Ca incorporated on the La sublattice (CaLa) in rhombohedral AlLaO3 (in its lowest form at each charge) was studied in HSEsol (remark: rough, as the host's stress is far from linear; not checked against measurements), where its relaxation volume of the defect with charge 0 equals -1.8 Å3.
Within r2SCAN+rVV10, the reaction AsHC(CH3)3* → AsH* + H* + CH2C(CH3)2(g) (β-hydride elimination; the group's β H atom goes to a surface P atom that is bonded to its site) at two bonded surface atoms (Ga-AsHC(CH3)3 and P-H) on otherwise uncovered (110) surface of GaP (1.25 nm² cell) is found to have a Bader partial charge of the reacting phosphorus atom at the transition state of -0.76 e, a Bader partial charge of the reacting arsenic atom at the transition state of -0.21 e and a Bader partial charge of the reacting hydrogen atom at the transition state of 0.15 e.
RuSi (space group Pm-3m) (under a constant hydrostatic pressure of 8 GPa, in tension along [111], other stresses relaxed, stress and strain counted from the hydrostatic state) was studied in r2SCAN (remark: past the first instability in r2SCAN), where its transverse strain perpendicular to the loading direction and to [1-10] at 25% tensile strain equals -6.3 %, its transverse strain perpendicular to the loading direction and to [1-10] at 27.5% tensile strain equals -6.9 %, its transverse strain perpendicular to the loading direction and to [1-10] at 30% tensile strain equals -7.4 % and its transverse strain perpendicular to the loading direction and to [1-10] at 32.5% tensile strain equals -7.9 %.
Within PBEsol on HSE06 geometries, an N vacancy (charge +1; 1.6 Å into the Al0.25Ga0.75N from the interface at the N face (000-1) of GaN; nearest its centre are Ga at 2.0 Å, Ga at 2.0 Å and Ga at 2.0 Å) in a stack of coherent epitaxial film of Al0.25Ga0.75N on the (0001) surface of GaN (remark: atoms' shifts narrowly missed their lab check; one small model of the interface; the alloy is an ordered stand-in) is found to have a defect-induced initial-state N 1s CLS of a single atom at 3.3 Å from the centre of the defect of 0.44 eV.
Within PBEsol on HSE06 geometries, a pair made of Ga incorporated on the Al sublattice and the N vacancy (GaAl–VN) in w-AlN (charge 0, spin 1/2, about C1 symmetry, nucleus: Al with 3 N at 1.89 to 1.91 Å, 2.96 Å from the atom with the most spin) (remark: rough, as it's sensitive to the k-mesh; the isotropic part lacks core polarization) is found to have an isotropic ²⁷Al HFCC of -7.62 MHz and a b(²⁷Al) = (A_∥ − A_iso)/2 of 3.30 MHz.
Within harmonic transition-state theory on r2SCAN+rVV10//rev-vdW-DF2, SiH2I2* → SiHI2* + H* on I-precovered Ni/Si-terminated NiSi(111) (5.2 I/nm²) (1.16 nm² cell) (remark: the same calculation in rev-vdW-DF2 missed its lab check on clean surfaces' barriers; the layer rearranges into a higher form than its reference, and a lower one may exist; an adsorbed state may be short-lived) is found to have a lg(k_rev/s⁻¹) at 300 °C, site-normalised, unit coverages of 6.1.
O2 on O-precovered Rh(211) (7.5 O/nm²) (1.07 nm² cell) was studied in rev-vdW-DF2 (remark: an adsorbed state may be short-lived), where its Bader net charge Q_ads equals -0.49 e, its adsorption-induced work function shift Δφ equals 0.33 eV and its top harmonic vibrational frequency of the adsorbed species equals 980 cm-1.
Within ωB97X-D3(BJ), the transition state of the gas-phase ligand exchange Ti(N(CH3)2)3Cp + SiH2Cl2 → Ti(N(CH3)2)2CpCl + SiH2ClN(CH3)2 (singlet path) is found to have an imaginary-mode wavenumber (magnitude) of 82 cm-1 and a Hirshfeld fragment charge (first reactant) of 0.26 e.
the reaction Ti(N(CH3)2)3(Cp)* + H* → Ti(N(CH3)2)2(Cp)* + HN(CH3)2* on Si/Ti-terminated C54-TiSi2(131) (axes a < b < c) was studied in harmonic transition-state theory on RPBE//rev-vdW-DF2 (remark: an adsorbate's ring lies on the surface, and has nearly left its metal; only an estimate, as no saddle converged), where its log₁₀(k_1/s⁻¹), forward step, per site with θ = 1 for each adsorbed reactant, T = 200 °C equals 0.2, its log₁₀(k_1/s⁻¹), forward step, per site with θ = 1 for each adsorbed reactant, T = 300 °C equals 2.4 and its log₁₀(k_1/s⁻¹), forward step, per site with θ = 1 for each adsorbed reactant, T = 400 °C equals 3.9.
Within HSE06 on r2SCAN+rVV10 geometries, ZnO with 2.08% of anion sites occupied by Se, in the layered hexagonal form held flat (stress-free, Zn48O47Se cell) (remark: not checked against measurements) is found to have a highest occupied level relative to that of the wurtzite phase, aligned at the anions of 0.09 eV and a ΔE_c relative to wurtzite (anion-aligned) of 0.04 eV.
Within HSE06 on r2SCAN geometries, an In atom (bonded to 5 O; 2.94 Å from the defect) at interstitial H (charge -1; as a hydroxyl; nearest metals In at 2.6 Å, In at 2.7 Å, In at 2.9 Å, In at 3.2 Å and In at 3.2 Å) in amorphous-phase In2O3 (remark: such values missed their lab check, which had only other elements; a learned potential made the glass; metals trap two of the electrons, and in HSE06 such forms are almost never as stable as charge +1; includes a lasting rearrangement of the glass) is found to have a ¹¹⁵In quadrupole coupling C_Q (eQV_zz/h) of 182 MHz.
Within HSE06, the S vacancy (VS) in molybdenite (MoS2) (space group P63/mmc) (net spin 0 μB at charge 0 and 1 μB at charge -1) (remark: may be a broken-symmetry spin state; such values missed their lab check) is found to have an emission linewidth at 0 K for electron capture by the 0 charge state of 0.11 eV and a spectral width of the emission at T = 0 K (h⁺ capture, initial q = -1) of 0.10 eV.
C on O's site next to Si on Hf's site in monoclinic HfO2 (space group P21/c) (on the O site with 4 Hf neighbours at a mean 2.20 Å, net spin 0 μB at charge +2 and 1 μB at charge +1, in a metastable form at charge +2) was studied in r2SCAN (remark: it has rearranged away from the named sites; one charge is never the lowest (negative U)), where its total mass-weighted distortion ΔQ (+2/+1) equals 2.76 amu^½ Å and its largest atomic displacement between the +2 and +1 charge states equals 0.15 Å.
Within HSE06 ΔSCF on r2SCAN+rVV10 geometries, a Mo atom (bonded to 6 F, and to O of the surface) of intact adsorbed MoF6 on bare β-Ga2O3(010) (coverage 0.73 per nm²) (remark: its lab check passed, but had no case like this; the surface is metastable, as it has a lower form; partly dissociated, with a bond stretched by over 18%; its calibration, in a metal, may not carry over; at best metastable, as a reacted form is lower; a bond of the surface opens; less sure, as electrons probably drifted into a level that the hole pulls down; functionals disagree widely; less sure for a transition metal in a compound) is found to have a Mo 3d5/2 core-level binding energy (CLBE, from the surface's pre-adsorption vacuum level, aligned to one measured peak) of 240.90 eV.
Mg on Si's site next to interstitial H in α-quartz SiO2 (space group P3221) (in its lowest form at each charge) was studied in DD-r2SCAN (remark: not checked against measurements), where its minimum eigenvalue of the elastic dipole tensor P(q = -1), electron chemical potential at the VBM (positive for a defect that expands the host) equals 0.1 eV, its intermediate principal value of the elastic dipole tensor (positive = expansive) for charge state -1, Fermi level at the VBM equals 2.3 eV and its maximum principal elastic dipole, charge -1, E_F − E_VBM = 0 (positive for expansion) equals 9.5 eV.
the surface reaction Al(CH3)3* + NiCl2* ⟶ Al(CH3)3Cl* + NiCl* on the Al-terminated NiAl(100) slab was studied in optB88-vdW//rev-vdW-DF2 (remark: the same calculation in rev-vdW-DF2 missed its lab check; only an estimate, as no saddle converged; further bonds break past the saddle), where its E_act vs. separately adsorbed reactants equals 0.20 eV.
Within r2SCAN molecular dynamics, the recoil ejection of O from the surface of initially bare cubic TaN(100), then modified (added O: 5.2 per nm²) (kick along the outward normal to the O atom, which has 2 O-Ta bonds to the surface and is outermost, 0.77 nm² cell at 0 K, one trajectory after a recoil of 8.864 eV) is found to have an atomic-sphere magnetic moment of the O at t = 5.39 fs of 0.01 Bohr magnetons, an atomic-sphere magnetic moment of the O at t = 11.87 fs of 0.35 Bohr magnetons, an atomic-sphere magnetic moment of the O at t = 20.43 fs of 0.92 Bohr magnetons, an atomic-sphere magnetic moment of the O at t = 29.12 fs of 1.07 Bohr magnetons, an atomic-sphere magnetic moment of the O at t = 41.64 fs of 1.22 Bohr magnetons and an atomic-sphere magnetic moment of the O at t = 58.81 fs of 1.30 Bohr magnetons.
Within HSE06, a pair made of N incorporated on the O sublattice and N incorporated on the O sublattice (NO–NO) in monoclinic ZrO2 (space group P21/c) (charge +3, spin 1/2, on the O site with 3 Zr at a mean 2.09 Å and the O site with 3 Zr at a mean 2.09 Å, about C1 symmetry, nucleus: Zr with 5 O at 2.01 to 2.13 Å and 2 N at 2.30 to 2.36 Å, 2.3 Å from the atom with the most spin) is found to have a f-orbital spin population in the atom's PAW sphere of 0.002 electrons.
interstitial O in amorphous InGaZnO4 (mean over sites) was studied in r2SCAN (remark: a learned potential made the glass; not checked against measurements; it may sooner change its charge at some sites; a lower hop is often missed), where its lowest single-hop barrier (charge -2, the spare oxide ion moves on) equals 0.89 eV.
Cr on Al's site in GaAl3P4 (space group P-43m) (an ordered alloy) was studied in DD-RSH-CAM (remark: this method missed its lab check on levels), where its emission linewidth at 300 K for electron capture by the 0 charge state equals 0.29 eV.
Within r2SCAN, a single H₂O (molecular or dissociated into 2 OH) in a-GaZnO (Ga:Zn = 1:1) (at a site beside a void where it rests at charge 0 as two hydroxyls, with O bonded to Zn at 2.01 Å, Zn at 2.04 Å, Zn at 2.07 Å, and O bonded to Zn at 1.95 Å, Zn at 1.97 Å, Zn at 2.15 Å, Fermi level at the conduction band minimum, against water vapour) (remark: a learned potential made the glass; not checked against measurements, and a related check on crystals missed; without dispersion; one site in one model; includes a lasting rearrangement of the glass) is found to have a formation energy in charge state 0 of -1.71 eV.
a single Sb adatom at a close-packed step of W(110) was studied in transition-state theory on r2SCAN+rVV10 (remark: this method missed its lab check on barriers; the slab's magnetism may be an artefact), where its rate constant k(25 °C) per path for terrace hops equals 1.9 s⁻¹, its rate constant k(100 °C) per path for terrace hops equals 500 s⁻¹, its rate constant k(250 °C) per path for terrace hops equals 280000 s⁻¹ and its rate constant k(400 °C) per path for terrace hops equals 9.6e+06 s⁻¹.
perovskite SrHfO3:Mg,W (1 Mg_Hf + 1 W_Hf per 8 f.u.) (lowest arrangement found, stress-free, space group P-1) was studied in PBEsol (remark: not checked against measurements), where its lowest Γ-point optical phonon frequency (40-atom cell, no LO-TO splitting) equals 65 cm-1 and its highest zone-centre optical phonon frequency in the 40-atom cell without LO-TO splitting equals 831 cm-1.
Within r2SCAN, a Si-on-Hf antisite defect (SiHf) in HfSiO4 (space group I41/amd) (net spin 0 μB at charge 0 and 1 μB at charge -1) (remark: from an extrapolated curve; such values missed their lab check) is found to have an E_rel (q = -1, from the q = 0 geometry) of 2.13 eV and a Huang-Rhys parameter for charge state -1, from the relaxed geometry of charge state 0 of 83.